Calculations on Cr at the Cu Σ3 (112)[11̄0] symmetric tilt GB (fcc) (site of lowest segregation energy, one solute atom per 0.63 nm²) with DFT (r2SCAN) yield a shortest Cr-Cu distance from the solute of 2.51 Å, a Bader charge on the Cr solute atom of 0.78 e, a Hirshfeld magnetic moment of the Cr solute of 3.56 Bohr magnetons and a Voronoi polyhedral volume of the Cr solute atom of 13.1 Å³.